Computed values

ZnSnBr<sub>6</sub> (R-3) | DFT-r2SCAN | mean atomic volume: 28.2 A^3/atom
Sc<sub>5</sub>Al (P-62m) | DFT-HSE06 | calculated E<sub>g</sub>: 0.00 eV
YNbGe (I4/mmm) | PET-MAD-S 1.6 (machine-learned potential) | mean atomic volume: 21.4 A^3/atom
Ti<sub>3</sub>Pd<sub>13</sub> (P-6m2) | EAM (force field) | elastic stiffness coefficient c<sub>44</sub>: 30.09 GPa | ν (Hill average): 0.388 | polycrystalline longitudinal elastic wave velocity v<sub>l</sub>: 4.476 km/s | transverse wave speed c<sub>T</sub> in a polycrystalline solid: 1.917 km/s | elastic Debye temperature θ<sub>D</sub>: 258.7 K
V<sub>6</sub>TeSe (P3), at a pressure of 12 GPa | vdW-DF3-opt2 | calculated E<sub>g</sub>: 0.00 eV
Zr<sub>8</sub>Cu<sub>2</sub>GaPd (P422) | DFT-PBEsol | E<sub>f</sub>: -0.30 eV/atom
V4O5 (I4/m) | PET-OMat-S (machine-learned potential) | lowest Γ-point phonon frequency excluding acoustic modes (imaginary reported as negative): -184.8 cm-1
Tl<sub>2</sub>BiO<sub>5</sub> (C2/c), under uniaxial strain of -2.25% in the [100] direction, other dimensions fixed | DFT-r2SCAN | calculated E<sub>g</sub>: 0.00 eV